- orthorhombic strontium selenogallate (SrGa2Se4) in Cccm, hole transport: r2SCAN with spin–orbit coupling (S²σ/τ)_max at T = 300 K 15 ×10¹⁰ W/(m K² s), (S²σ/τ)_max at T = 600 K 30 ×10¹⁰ W/(m K² s), (S²σ/τ)_max at T = 900 K 40 ×10¹⁰ W/(m K² s)
- tetragonal LaYF6 in P42/m: r2SCAN meta-GGA hole Fröhlich parameter αh 14.9, average LO phonon energy 35 meV
- tetragonal Sb2O(SO4)2 in P41212: r2SCAN meta-GGA frequency of the highest phonon mode 1221 cm-1, highest zone-centre LO frequency 1221 cm-1, DOS-weighted average phonon frequency ωav 458 cm-1, θD (from mean phonon frequency) 879 K, largest phonon band gap 195 cm-1, E_ZPE 85.2 meV atom⁻¹
- monoclinic PtGeSe4 in C2/m: r2SCAN+rVV10 shortest Pt–Se bond length 2.50 angstrom, shortest Ge–Se bond length 2.53 angstrom
- monoclinic Au3SnP7 in P21/m: r2SCAN meta-GGA root-mean-square displacement of Au along one axis at 0 K 0.036 angstrom, root-mean-square displacement of Sn along one axis at 0 K 0.037 angstrom, root-mean-square displacement of P along one axis at 0 K 0.046 angstrom
- BaZrO3 in R-3c: r2SCAN meta-GGA high-frequency relative permittivity 4.48, ionic dielectric constant ε_ion 48.8, real part of the refractive index 2.12, birefringence Δn 0.001, normal-incidence reflectance below the band gap 0.129, electronic dipole polarizability 9.54 Å³ per formula unit [expt.: BaZrO3 (Pm-3m): electronic permittivity = 4]
- hexagonal bismuth(III) oxide (Bi2O3) in P63mc, free carriers (electrons): HSE06 with spin–orbit coupling thermopower S with 1e+18 carriers/cm³ at 300 K -416 μV/K, thermopower S with 1e+19 carriers/cm³ at 300 K -225 μV/K, thermopower S with 1e+20 carriers/cm³ at 300 K -108 μV/K, thermopower S with 1e+21 carriers/cm³ at 300 K -33 μV/K
- trigonal Sr3Fe3TaSi2O14 in P321: r2SCAN+U magnetisation μ0M 0.19 T
- NaBa4Sb3O12 in Im-3m, at 600 K: r2SCAN meta-GGA size of cubic forces relative to harmonic forces in per cent for classical thermal motion 23, four-phonon percentage of the total scattering rate of heat-carrying phonons 18, percentage of lattice thermal conductivity from wave-like tunnelling 31
- CdGeAsP in I212121, at 600 K: r2SCAN meta-GGA frequency below which phonons contribute 50% of κL in 100 nm grains 45 cm-1, frequency below which phonons contribute 90% of κL in 100 nm grains 122 cm-1
- AgCrTeF2 in P4/mmm: r2SCAN meta-GGA root-mean-square displacement of Ag along one axis at 298 K 0.157 angstrom, root-mean-square displacement of Cr along one axis at 298 K 0.080 angstrom, root-mean-square displacement of Te along one axis at 298 K 0.109 angstrom, root-mean-square displacement of F along one axis at 298 K 0.123 angstrom
- cubic La3Sc5O12 in Ia-3d, calculated at 600 K: r2SCAN meta-GGA frequency below which phonons contribute 50% of κL in 100 nm grains 46 cm-1, frequency below which phonons contribute 90% of κL in 100 nm grains 206 cm-1
- IrSb2 in P21/c: r2SCAN with spin–orbit coupling (remark: The undoped crystal's own electrons and holes change the coefficient by 10 μV/K or more up to 10¹⁸ per cm³ at 600 K and up to 10¹⁹ at 900 K, and the second set's often at heavier doping and lower temperature too. Those values hang on the gap, and on giving electrons and holes the same relaxation time. HSE06 gives these bands a gap of 0.81 eV) Seebeck coefficient at zero doping and 300 K with 1/τ(E) ∝ DOS(E) 690 μV/K, Seebeck coefficient at zero doping and 600 K with 1/τ(E) ∝ DOS(E) 394 μV/K, Seebeck coefficient at zero doping and 900 K with 1/τ(E) ∝ DOS(E) 251 μV/K
- orthorhombic lutetium manganite: r2SCAN+U phonon free energy at 50 K 63 meV atom⁻¹, phonon free energy at 100 K 61 meV atom⁻¹, phonon free energy at 200 K 52 meV atom⁻¹, phonon free energy at 298 K 34 meV atom⁻¹, phonon free energy at 600 K -54 meV atom⁻¹, phonon free energy at 1000 K -228 meV atom⁻¹
- monoclinic SrHg2O2Cl2 in P21/c, calculated at 300 K: r2SCAN meta-GGA phonon frequency below which 50% of the heat is carried 26 cm-1, phonon frequency below which 90% of the heat is carried 88 cm-1
- orthorhombic CaIn2Se4 in Cccm: r2SCAN+rVV10 Ca-projected mean phonon frequency 125 cm-1, In-projected mean phonon frequency 124 cm-1, Se-projected mean phonon frequency 136 cm-1
- orthorhombic CaAuAl in Pnma: PBEsol with spin–orbit coupling plasma frequency along the a axis 3.1 eV, ħω_p,b 4.1 eV, plasma frequency ωp along c 3.4 eV
- rhombohedral Sr3ErRhO6 in R-3c: r2SCAN meta-GGA V/N 14.1 A^3/atom
- trigonal MgRu2O6 in P-31m: r2SCAN and HSE06 wavenumber of the highest-lying longitudinal polar phonon 739 cm-1
- tetragonal CsNaSe in P4/nmm, calculated at 300 K: r2SCAN+rVV10 size of cubic forces relative to harmonic forces in per cent for classical thermal motion 25, four-phonon percentage of the total scattering rate of heat-carrying phonons 13, percentage of lattice thermal conductivity from wave-like tunnelling 5
- 2H-silver gallium oxide: r2SCAN with spin–orbit coupling (remark: The undoped crystal's own electrons and holes change the coefficient by 10 μV/K or more up to 10¹⁸ per cm³ at 900 K, and the second set's often at heavier doping and lower temperature too. Those values hang on the gap, and on giving electrons and holes the same relaxation time. r2SCAN usually makes a gap too narrow. HSE06 gives these bands a gap of 2.05 eV) undoped a-axis Seebeck coefficient at 900 K -240 μV/K, intrinsic Seebeck coefficient along the c axis at 900 K -465 μV/K
- orthorhombic ZrSnSe4 in Imm2: r2SCAN meta-GGA (remark: signs depend on the cell's orientation) SHG tensor component d32 -90.7 pm/V, SHG tensor component d31 -20.3 pm/V, SHG tensor component d33 16.2 pm/V
- 1T-SnSe2 in P-3m1, at 600 K: r2SCAN+rVV10 v_median of heat carriers along the axis of largest κ 2.0 km/s, κ-weighted median phonon lifetime for transport along the most conductive direction 4.9 ps
- monoclinic BaSn2O2(OH)2 in P21/m, free carriers (electrons): HSE06 with spin–orbit coupling thermopower S with 1e+18 carriers/cm³ at 900 K -679 μV/K, thermopower S with 1e+19 carriers/cm³ at 900 K -481 μV/K, thermopower S with 1e+20 carriers/cm³ at 900 K -287 μV/K, thermopower S with 1e+21 carriers/cm³ at 900 K -122 μV/K
- monoclinic KF·4H2O in P21/c: r2SCAN and r2SCAN+rVV10 high-frequency relative permittivity 1.90, ionic dielectric constant ε_ion 2.32, real part of the refractive index 1.38, birefringence Δn 0.002, normal-incidence reflectance below the band gap 0.025, electronic dipole polarizability 7.87 Å³ per formula unit
- monoclinic RhSi3P3 in P21: r2SCAN meta-GGA (remark: signs depend on the cell's orientation) e34 coefficient -0.01 C/m2, e36 coefficient -0.06 C/m2
- InMo4S8 in F-43m: r2SCAN meta-GGA site-projected magnetic moment of Mo 0.17 Bohr magnetons
- rhombohedral MnZr(BO3)2 in R-3: r2SCAN+U and HSE06 static relative permittivity 13.2
- Cd2ZnTe2Se in Cmc21: r2SCAN with spin–orbit coupling thermoelectric power of the undoped crystal at 600 K -754 μV/K, thermoelectric power of the undoped crystal at 900 K -508 μV/K
- rosenhahnite (Ca3Si3O8(OH)2), free carriers (electrons): r2SCAN with spin–orbit coupling (S²σ/τ)_max at T = 300 K 2.9 ×10¹⁰ W/(m K² s), (S²σ/τ)_max at T = 600 K 7.9 ×10¹⁰ W/(m K² s), (S²σ/τ)_max at T = 900 K 14 ×10¹⁰ W/(m K² s)
- Y2Pd4P3 in I-4m2: r2SCAN meta-GGA superconducting critical temperature Tc at μ* = 0.10 1.5 K, superconducting critical temperature Tc at μ* = 0.16 0.54 K
- anti-bixbyite beryllium nitride: r2SCAN meta-GGA distance to the convex hull 0.0 meV atom⁻¹, cohesive energy Ec 5.41 eV atom⁻¹, ρ 2.74 g/cc [expt.: density = 2.71 g/cm³ (α, cubic, theoretical)]